## rhombohedral Ag4Al3 in R3
r²SCAN+rVV10 results
density of states within about 0.4 eV of the Fermi level: 0.283 states/eV per atom

## rhombohedral Ti2AlC in R3m, neutral Al vacancy defect, simulation box of 64 atoms
r2SCAN results
density of states within about 0.4 eV of the Fermi level: 0.442 states/eV per atom

## orthorhombic Hf6Ta4Ga5Ge in Amm2, two widely spaced dopants
N12 results
density of states within about 0.4 eV of the Fermi level: 0.470 states/eV per atom

## rhombohedral LaYSbTe in R3m, Mn-for-Sb substitution, 1/7 substitution
PBEsol results
density of states within about 0.4 eV of the Fermi level: 0.443 states/eV per atom

## tetragonal Pd6CuIn in P4/mmm, Zn-for-Pd substitution (next to 2 Cu, 2 In and 8 Pd), 1/24 substitution
PBEsol results
density of states within about 0.4 eV of the Fermi level: 0.794 states/eV per atom

## Zr3MnAl3Si2 in P-62m
r²SCAN+rVV10 results
density of states within about 0.4 eV of the Fermi level: 0.479 states/eV per atom

## hexagonal Ti2WMoTe8 in P-6m2, neutral Mo vacancy defect, simulation box of 48 atoms
MS-PBEl results
density of states within about 0.4 eV of the Fermi level: 0.473 states/eV per atom

## triclinic TiHf2NbO8 in P1
LDA results
density of states within about 0.4 eV of the Fermi level: 0.550 states/eV per atom
spin polarisation near the Fermi level: 19.17 %
largest spin moment on one atom: 0.258 μB